{"formula": "γ-MoC", "sg": "P-6m2, #187", "case": "Va_{C}[0], 36 atoms per supercell", "xc": "DFT (r2SCAN)", "mean outward NN displacement Δr around the defect [angstrom]": 0.020, "maximum host-atom displacement Δr_max [angstrom]": 0.032}
{"formula": "Sc2GaN3", "sg": "P-3m1", "xc": "PET-OMAD-S (machine-learned potential)", "mean atomic volume [A^3/atom]": 11}
{"formula": "InPt4La", "sg": "I-4m2, #119", "case": "Va_{La}[0], in-plane strain: +1% biaxial, plane: (001), cell size: 24 atoms, μi = μi(pure element)", "xc": "DFT (PBEsol)", "formation enthalpy [eV]": 3.6}
{"formula": "Na2Sb4O11", "sg": "R-3c, #167", "case": "Va_{Na}[0], 34-atom cell, μi = μi(pure element)", "xc": "DFT (PBEsol)", "formation enthalpy [eV]": 5.2}
{"formula": "CaGe2", "sg": "P-3m1", "xc": "DFT (PBE)", "enthalpy of formation [eV/atom]": -0.5}
{"formula": "(100) NiCoZrSi2 surface", "sg": "I-4m2, #119", "case": "3.7-Å-thick slab", "xc": "DFT-LDA", "computed band gap [eV]": 0.0}
{"formula": "ordered Cs0.75Rb0.25Cl", "sg": "Cmmm, #65", "case": "Rb_{Cs}[0] (site 2 of 2), 32 atoms per supercell", "xc": "PBE+rVV10L", "computed largest energy gap near the Fermi level [eV]": 4.793, "computed E_LUMO − E_HOMO [eV]": 4.793}
{"formula": "Sn2SiGe3", "sg": "P3m1, #156", "xc": "PET-MAD-S 1.6 (machine-learned potential)", "G_VRH [GPa]": 30.20, "VRH-averaged elastic modulus E [GPa]": 76.75, "elastic stiffness constant C11 [GPa]": 100.0, "elastic stiffness constant C12 [GPa]": 37.30, "elastic stiffness constant C13 [GPa]": 30.01, "elastic stiffness constant C33 [GPa]": 107.2}
{"formula": "(11-20) SnSi2Ge3 surface", "sg": "P3m1, #156", "case": "H-passivated thin film, t = 4.0 Å", "xc": "DFT (r2SCAN)", "conduction band minimum below the vacuum level [eV]": 2.8}
{"formula": "CdZnGe2O6", "sg": "R3", "case": "neutral Zn vacancy, 40-atom cell", "xc": "DFT (PBEsol)", "M_tot per cell [Bohr magnetons]": 2.001, "largest atomic spin magnetic moment [Bohr magnetons]": 0.122}
{"formula": "Si7C", "sg": "P-4m2, #115", "case": "Va_{Si}[0] (site 3 of 4), 32 atoms per supercell", "xc": "DFT (PBEsol)", "mean density of states in a window of roughly ±0.4 eV centred on EF [states/eV per atom]": 0.200}
{"formula": "NbAlO4", "sg": "I-4m2, #119", "xc": "DFT (PBEsol)", "remark": "doubtful", "hole effective mass (harmonic mean over directions) [m₀]": 2.579}
{"formula": "HgCdSeTe", "sg": "R3m, #160", "case": "Al_{Cd}, 1 out of 7", "xc": "DFT (PBEsol)", "computed E_LUMO − E_HOMO [eV]": 0.000}
{"formula": "Mg2SnSiN4", "sg": "I-4", "case": "Al substituting for Sn, 1 in 4", "xc": "DFT (PBEsol)", "remark": "doubtful", "energy of substitution [eV]": -1.0}
{"formula": "SiO2", "sg": "P3_121, #152", "case": "H_{i}[0], 27 atoms per supercell", "xc": "PBE+D3(BJ)", "M_tot per cell [Bohr magnetons]": 1, "largest atomic spin magnetic moment [Bohr magnetons]": 0.625}
{"formula": "GaIn2Sb3", "sg": "P3m1, #156", "case": "Va_{In}[0] (site 2 of 2), 24-atom cell, μi = μi(pure element)", "xc": "DFT (PBEsol)", "formation enthalpy [eV]": 2.1}